DFT results

Within r2SCAN meta-GGA, Sc4CuAu2Ga in R-3m is found to have a reflectance (λ = 450 nm) of 41 %, a reflectance (λ = 550 nm) of 39 %, a reflectance (λ = 633 nm) of 38 % and a reflectance (λ = 650 nm) of 37 %.

Within r2SCAN meta-GGA, Li2NiSi3 in P63/mmc is found to have a worst-axis resistivity scaling figure of merit ρ0 × λ of 34.2 ×10⁻¹⁶ Ω m².

RaSi4O9 in P-6c2 was studied in r2SCAN meta-GGA, where its Si–O nearest-neighbor distance equals 1.60 Å and its Ra–O nearest-neighbor distance equals 2.82 Å.

Sc(SO4)(OH) in C2/c was studied in r2SCAN meta-GGA, where its n(O 2p) per atom summed over filled states equals 4.9 and its occupied O 2p band center relative to the valence band maximum equals -2.72 eV.

Within r2SCAN meta-GGA, Zr2RhCu in Amm2 is found to have a density of electronic states at εF of 0.84 per eV per atom.

K4Cu3CdF12 in Im-3m was studied in r2SCAN meta-GGA, where its volume per atom equals 13.8 A^3/atom.

Ba4Zn3F14 in P-62m was studied in r2SCAN meta-GGA, where its effective mass of electrons in the (001) plane equals 0.58 m_e and its electron effective mass along c equals 0.64 m_e.

Within r2SCAN meta-GGA, olivine-type Mg2SiS4 is found to have a CBM effective mass of 0.47 m_e.

TbPuPBr2 in P3m1 was studied in r2SCAN+rVV10, where its n(Tb 5d) per atom summed over filled states equals 2.0, its n(Pu 6d) per atom summed over filled states equals 2.1, its n(Pu 5f) per atom summed over filled states equals 5.4, its plutonium 5f band centre (filled states only, Fermi level at zero) equals -0.96 eV, its n(P 3p) per atom summed over filled states equals 3.7 and its phosphorus 3p band centre (filled states only, Fermi level at zero) equals -2.95 eV.

Ca2PtAl3 in P63/mmc was studied in r2SCAN meta-GGA, where its formation enthalpy equals -0.75 eV atom⁻¹.

Ca2Au3InGe4 in P-4m2 was studied in r2SCAN meta-GGA, where its wavelength at the reflectance minimum equals 720 nm and its reflectivity at the dip equals 49 %.

Within r2SCAN meta-GGA, Zr3IrAl3 in Cmcm is found to have an unscreened free-electron (Drude) plasma energy of 3.91 eV, a smallest eigenvalue of the unscreened plasma frequency tensor of 2.44 eV, a first (lowest) plasmon energy of 17.25 eV, a Q_LSP (−ε′/ε″) at 633 nm of 0.04, an opaque-surface solar absorptance α_sol of 44 % and a fraction of daylight transmitted by a 10-nm-thick film of 28 %.

Within r2SCAN meta-GGA, CaLaCu2Ga2 in P-3m1 is found to have a n(La 5d) per atom summed over filled states of 2.2, a lanthanum 5d band centre (filled states only, Fermi level at zero) of -2.02 eV, a n(La 4f) per atom summed over filled states of 0.1, a lanthanum 4f band centre (filled states only, Fermi level at zero) of -1.45 eV, a n(Cu 3d) per atom summed over filled states of 9.7 and a copper 3d band centre (filled states only, Fermi level at zero) of -3.03 eV.

Within r2SCAN meta-GGA, ScGa6Al in P4/mmm is found to have an unscreened free-electron (Drude) plasma energy of 6.81 eV, a smallest eigenvalue of the unscreened plasma frequency tensor of 6.71 eV, a first (lowest) plasmon energy of 14.34 eV, a Q_LSP (−ε′/ε″) at 633 nm of 1.0, an opaque-surface solar absorptance α_sol of 19 % and a fraction of daylight transmitted by a 10-nm-thick film of 9 %.

Sc2NiGe in P21/m was studied in r2SCAN meta-GGA, where its worst-axis resistivity scaling figure of merit ρ0 × λ equals 205 ×10⁻¹⁶ Ω m².

Within r2SCAN+rVV10, Ba6AsSe2I3 in C2/m is found to have a formation enthalpy of -1.94 eV atom⁻¹.

V2AtCl5 in Pm was studied in r2SCAN+U+rVV10, where its V–Cl nearest-neighbor distance equals 2.38 Å and its V–At nearest-neighbor distance equals 2.81 Å.

YInO3 in R-3c was studied in r2SCAN meta-GGA, where its average net Bader charge per Y atom equals 2.23 e, its average net Bader charge per In atom equals 1.96 e and its average net Bader charge per O atom equals -1.40 e.

CsCl-type CaHg in Pm-3m was studied in r2SCAN meta-GGA, where its wavelength at the reflectance minimum equals 490 nm and its reflectivity at the dip equals 49 %.

Within r2SCAN + spin-orbit coupling, Cr23C6-type Co23B6 is found to have a spin magnetization of 1.48 T.

Within r2SCAN meta-GGA, W3B2 in Immm is found to have an EFG tensor eigenvalue Vzz for B of 0.51 ×10²¹ V/m², an electric field gradient asymmetry η at the boron nucleus of 0.25, a B quadrupolar coupling magnitude of 0.496 MHz and a highest B NQR frequency of 0.251 MHz.

Yb2(C2O4)(HPO3)2·4H2O in P-1 was studied in r2SCAN meta-GGA, where its magnitude of ms(Yb) with SOC equals 0.88 μ_B and its net spin moment with SOC equals 0.92 μB per formula unit.

Within r2SCAN+rVV10, hexagonal LaBr3 is found to have a VB1–VB2 splitting of 0.00 eV.

Within r2SCAN meta-GGA, Mg4ZrN4 in P-1 is found to have a density of states effective mass for electrons of 0.40 m_e, an effective conduction band density of states (300 K) of 6.2e+18 per cm³, an energy separation between the two lowest conduction bands of 1.24 eV, a hole effective mass of 3.0 m_e, a density-of-states mass md* for holes of 4.6 m_e and an effective density of states in the valence band at 300 K of 2.4e+20 per cm³.